Simulation summary

Zn$_2$CaTeO$_6$ (R3) | PBEsol | minimum optical phonon frequency ω$_{min}$ at the Γ point (imaginary modes negative): 92.63 cm^-1 | average ε$_∞$: 4.251 | directionally averaged long-wavelength refractive index: 2.062 | Δn (n$_e$ − n$_o$): -0.043
Pt2Au3 (R-3m), -2% biaxial strain in the (0001) plane | MACE-MPA-0 (machine-learned potential) | volume per atom: 16.7 Å^3/atom
gupeiite (triiron silicide) | LDA (VWN) | net spin moment: 1.21 Bohr magnetons per atom; vs experiment: saturation moment per atom 1.21 μB (D0_3 (AlFe3 type), 6.5 K)
RuIn3 (P42/mnm) | HSE06 | volume per atom: 22.3 Å^3/atom
ZnCd$_3$S$_3$Se (P3m1) | LDA | calculated min. direct gap: 0.671 eV
NaAlSe2 (R3m) | PBEsol | electron band mass: 0.40 mₑ
HgAg$_2$GeSe$_2$Te$_2$ (Fmm2) | r2SCAN | volume per atom: 29.4 Å^3/atom
BaSr2NiS4 (C2/c) | vdW-DF-cx (remark: not the ground state; doubtful: it includes the strain energy of another functional's geometry) | formation energy from the elements: -1.83 eV per atom